amorphous SiO₂ bearing 4.1 fluorine atoms per square nanometer, O atom (in Cl3MoO; bonded to Mo) of reacted MoOCl4 (split into Cl3MoO (on O) and Cl (on Si)), coverage = 0.69/nm2 by PBEsol ΔSCF on r2SCAN+rVV10 geometries (remark: its lab check passed, but had no case like this; one small patch, and a learned potential made the glass; the surface is metastable, as it has a lower form; other products may be lower) => O 1s BE (vs. E_vac of the adsorbate-free surface, one-point calibration to experiment) 538.37 eV, XPS chemical shift of O 1s from the substrate component -0.40 eV
amorphous GaZnO_x (Ga/Zn = 1/2), O atom (bonded to 1 Ga and 3 Zn; to 1 Ga and 2 Zn without the defect; 3.05 Å from the defect) at interstitial H (charge -1; as H on metal; nearest metals Zn at 1.6 Å, Zn at 1.7 Å, Zn at 2.9 Å, Ga at 3.0 Å and Zn at 3.2 Å) by HSE06 on r2SCAN geometries (remark: such values missed their lab check; a learned potential made the glass; usually not the lowest form at this charge) => oxygen-17 quadrupolar coupling C_Q 3.12 MHz
Si(GeH₃)₂(OH)–SiH₃ in aqueous solution, before the bond indicated by the dash is attacked by ωB97M-V/SMD//B3LYP-D4 => WBI(Si–Si_leaving) 0.97, charge of the central Si in Knizia's intrinsic atomic orbital scheme 0.59 e, partial charge on the leaving silicon from intrinsic atomic orbital analysis 0.39 e, E_HOMO -9.068 eV, energy of the lowest unoccupied molecular orbital (which may be diffuse) 0.810 eV
TiN(111), with a full layer of O in the places of the next N, and H on one O in three, etch step *Ti + *OH + HCl(g) → *Ti-Cl + H2O(g) (HCl turning OH into H2O), 0.93 nm² surface cell by r2SCAN+rVV10 (remark: a structure isn't fully relaxed) => interatomic Ti-Cl distance in the activated complex (bond made by the reaction) 2.41 Å, interatomic O-H distance in the activated complex (bond made by the reaction) 0.98 Å, r(Cl-H) at the TS, bond broken 2.75 Å, O–Ti separation at the saddle point (shortest of 3 bonds broken in the reaction) 2.33 Å, length of the longest of 3 scissile O-Ti bonds in the transition-state geometry 2.75 Å, ν_imag of the transition state (lower bound) 89 1/cm
amorphous In-Ga-Zn oxide (In:Ga:Zn = 4:2:3), 12 O atoms (those within 4 Å of the defect) at an O vacancy (charge 0; the missing O was bonded to 1 In, 1 Ga and 1 Zn; nearest metals In at 1.4 Å, Zn at 1.9 Å, Zn at 2.7 Å, Ga at 3.1 Å and In at 3.4 Å) by r2SCAN (remark: not checked against measurements; a learned potential made the glass) => average initial-state O 1s BE shift vs. the same atoms in the defect-free cell -0.17 eV
amorphous HfO2 with 6.7 OH per nm², reaction O-H* + HfCp2Me2 → O-Hf(C5H5)Me2* + CpH (HfCp2Me2 = bis(cyclopentadienyl)dimethylhafnium) at a full inhibitor layer of trimethoxy(propyl)silane (bound by Si(nPr)(OMe)3 + H* → SiC5H13O2* + CH4O; 2.5 per nm²), less one molecule per cell,, 1.19 nm² cell by optB88-vdW//r2SCAN+rVV10 (remark: not checked against measurements; one patch of a glass that a learned potential made) => reaction energy with the products still adsorbed, referenced to the separated reactants -0.45 eV, E(separated products) − E(separated reactants) -0.11 eV
amorphous Si₂N₂O surface terminated with 1.7 NH₂, 3.4 OH and 3.4 NH groups per nm², reaction O-H* + MoF6 → O-MoF5* + HF, cell footprint 1.18 nm², gas pressure set to 10 Pa by transition-state theory on HSE06-D3(BJ)//r2SCAN+rVV10 (remark: r2SCAN+rVV10 missed its lab check on sticking probabilities; includes a surface proton's move; its edge-sharing tetrahedra may be unusually reactive; one patch of a glass that a learned potential made; the slab has a lower form) => activation energy of the reaction from the adsorbed state, from the local Arrhenius slope at 250 °C 0.78 eV, log10 k_fwd (k_fwd in s⁻¹, adsorbed reactant) at 250 °C 5.6
β-Si3N4 in P63/m, interstitial Rh, net spin 1 μB at charge 0 and 0 μB at charge -1 by HISS (remark: such values missed their lab check) => vertical optical emission energy, conduction band to defect, charge 0 before capture 0.55 eV, E_opt (vertical), electron photoionization to the conduction band from charge -1 2.91 eV, vertical emission energy for radiative hole capture at charge state -1 3.71 eV, vertical optical ionization energy, hole to the valence band, initial charge state 0 6.07 eV